First-principles data

crystal, theory, remark, "reaction energy E_rxn, non-interacting separate adsorbates [eV]"
bond scission in MoO2Br* yielding MoO2* + Br* on hexagonal MoSi2(10-11) terminated by Si atoms, RPBE//rev-vdW-DF2, this method puts whole depositions too far uphill; the surface itself rearranges, 0.13